Calculated properties

Compound  Space group  Case  Functional  Remark  Result
Au7Si  Fm-3m  -  DFT-LDA  doubtful: it includes the strain energy of another functional's geometry  formation enthalpy 0.06 eV per atom
Zn4Mg4Se7Te  P3m1  -  ωB97X  -  calculated minimum direct band gap 5.977 eV
Ru8Co  I4/mmm  -  GFN1-xTB (tight binding)  -  bulk modulus 217 GPa
IrPdCoFe3  P3m1  -  DFT (PBEsol)  -  bulk modulus 198 GPa
AgCu3O4  P2  -  vdW-DF3-opt1  doubtful: it includes the strain energy of another functional's geometry  E − E(Fmmm ordering) 20.21 meV/atom
ScSiO  C2/m  on the lattice of LaSiO  HSE06 hybrid DFT  doubtful  calculated minimum direct band gap 0.646 eV
BaSrZnP2  Cmc21  -  r2SCAN meta-GGA  -  calculated band gap Eg 0.94 eV
TaPb2YO6  I4/m  at 6 GPa  HSE06 hybrid DFT  -  calculated minimum direct band gap 3.228 eV